DFT results

Formula  System  Theory  Intrinsic atomic orbital charge on Sc [e]  Intrinsic atomic orbital charge on the SO4 ligand [e]  Mean intrinsic atomic orbital charge per water ligand [e]  Intrinsic atomic orbital charge on the hydroxide ligand [e]  Intrinsic atomic orbital charge on the most positive H [e]
[Sc(SO$_{4}$)(OH)(H$_{2}$O)$_{5}$] dissolved in water  pentagonal bipyramidal, singlet, ligand bound by 1 sulfuryl O; ligand, in any protonation state: sulfate  ωB97M-V/SMD//B3LYP-D4 with no outer waters  1.37  -1.52  0.13  -0.50  0.434